Calculated properties

At the DD-RSH-CAM level, Al substituting for In (site 3 of 5) in In5Ga3N8 (space group Pm) (1 in 10) shows a calculated widest gap near the Fermi level of 1.608 eV and a calculated gap between filled and empty levels of 1.608 eV.